formula & symmetry & case & functional & remark & adsorption energy of OOH by r2SCAN [eV] \\
\hline
rhombohedral Pd$_3$S$_4$ (0001) surface & No. 166 & slab: large & r2SCAN & - & 4.238 \\
triclinic Au$_8$Sn$_3$ (010) surface & No. 2 & slab: large & r2SCAN & - & 3.424 \\
tetragonal LaAgSb$_2$ & No. 129 & - & r2SCAN & +1.49 eV on another face & 2.41 \\